r2SCAN run on Ga-Zn-O in the amorphous phase (Ga:Zn at. ratio 1:5), H atom (of a hydroxyl; nearest O at 0.994 and 1.67 Å; its O has Zn at 1.94 Å (which has 4 O), Zn at 2.01 Å (4 O), Zn at 2.10 Å (4 O)) at interstitial H (charge +1; as a hydroxyl; nearest metals Zn at 2.5 Å, Ga at 2.5 Å, Zn at 2.5 Å, Zn at 2.6 Å and Zn at 2.7 Å) (remark: such values missed their lab check, which had only other elements; a learned potential made the glass) finished: nuclear quadrupole coupling constant C_Q of ²H = 0.206 MHz, η_Q = 0.07